Simulation summary

1. InTlH6 (indium thallium hydride) in No. 225: r²SCAN formation energy 0.44 eV/atom
2. BaGa2Se4 (barium gallium selenide) in No. 66: r²SCAN mean electron effective mass 0.38 m_e